{"formula": "In2VF6", "sg": "C2/m", "case": "spins ferromagnetic", "xc": "PBEsol", "max. atomic spin moment ms [μB]": 1.037}
{"formula": "Mn2VO5", "sg": "C2/c", "xc": "r²SCAN", "max. atomic spin moment ms [μB]": 3.840}
{"formula": "α-O", "case": "+2% uniaxial strain along [010], other dimensions held", "xc": "PBEsol+SOC", "max. atomic spin moment ms [μB]": 0.806, "largest orbital moment magnitude on any atom [μB]": 0.001}
{"formula": "CuZn2P2O8", "sg": "P-1", "case": "-3.6% biaxial strain in the (100) plane, other dimensions held", "xc": "PBEsol", "max. atomic spin moment ms [μB]": 0.622, "strain energy [meV per atom]": 21.01, "mean in-plane stress (negative in compression) [GPa]": -8.613}
{"formula": "CrNiF6", "sg": "R-3", "xc": "r2SCAN+rVV10", "max. atomic spin moment ms [μB]": 1.826}
{"formula": "calcite-type MnCO3", "case": "-1% uniaxial strain along [0001]", "xc": "r²SCAN", "max. atomic spin moment ms [μB]": 4.562, "strain energy [meV per atom]": 0.124, "stress along the uniaxial loading direction (positive for tension) [GPa]": -1.008, "measured": "unstrained MnCO3 (calcite, R-3c): ordered moment = 5 μB (for Mn)"}
{"formula": "CsVAs2O7", "sg": "C2", "case": "+1.5% biaxial strain in the (010) plane", "xc": "LAK", "max. atomic spin moment ms [μB]": 1.860}